Computed values

With Stillinger-Weber (force field), we obtain for CdZn₄Se₄Te (Imm2, No. 44) (P = 0.5 GPa) (remark: without LO-TO splitting) a highest optical phonon frequency at Γ of 331 cm⁻¹.
With rVV10, we obtain for copper tin bromide (Cu₂SnBr₆) (R3̄, No. 148) (P = 4 GPa) (remark: without LO-TO splitting) a highest optical phonon frequency at Γ of 218 cm⁻¹.